Co3Ni3S3Sn4Te (Cm) was studied in GGA-PBEsol, where its electronic density of states near the Fermi level (within about 0.4 eV) equals 0.658 states/eV per atom.

zirconium trialuminide (C2/m) was studied in r²SCAN, where its electronic density of states near the Fermi level (within about 0.4 eV) equals 0.243 states/eV per atom.